{"compound": "Y8CTe3S3", "space_group": "R-3m, #166", "system": "Va_Y^0 (5-fold site), 30-atom supercell", "method": "DFT (PBEsol)", "density of electronic states g(E) within roughly 0.4 eV on either side of the Fermi level [states/eV per atom]": 0.469}
{"compound": "Y3Sc2InN6", "space_group": "P-3m1, #164", "system": "Va_N^0 (next to 3 Sc and 3 Y), 48-atom supercell, referenced to the pure elements", "method": "DFT (PBEsol)", "E_f [eV]": 3.3}
{"compound": "ordered MoSe0.5S1.5", "space_group": "Pm, #6", "system": "nanosheet, 2-layer-thick film", "method": "DFT (LDA)", "computed minimum direct band gap [eV]": 1.409}
{"compound": "Cr3Mn4", "space_group": "I4/mmm", "system": "(001) surface, 9.7 Å film", "method": "SevenNet-l3i5 (machine-learned potential)", "surface energy [J m-2]": 3.8}